Calculated properties

Q: What does DFT-PBEsol give for CoLaC2 (P4/nmm, tetragonal)?
A: The formation energy is -0.13 eV per atom.

Task: estimate the hybrid DFT (HSE06) result for ZrPdAuPb (F-43m).
Answer: formation energy -0.46 eV per atom

Task: estimate the RPA@r2SCAN result for AlMgCuSe3 (Cm, monoclinic).
Answer: formation energy -1.04 eV per atom

Task: estimate the WC result for Al2PdIr2MnTi2 (P-4m2, tetragonal) (remark: doubtful: it includes the strain energy of another functional's geometry).
Answer: formation energy -0.83 eV per atom

Q: What does DFT (LDA) give for CoCuS2 (P6_3/mmc, hexagonal) (remark: doubtful: it includes the strain energy of another functional's geometry)?
A: The formation energy is -0.43 eV per atom.

Task: estimate the PET-OMat-S (machine-learned potential) result for Ga2NiCo4Ru (R-3m, rhombohedral).
Answer: formation energy -0.04 eV per atom

Task: estimate the DFT-PBEsol result for ReMnNd2Ge2 (P-4m2, tetragonal).
Answer: formation energy -0.38 eV per atom

Q: What does DFT (r2SCAN) give for Ga3Al3Sb4As2 (P3m1, trigonal)?
A: The formation energy is -0.31 eV per atom.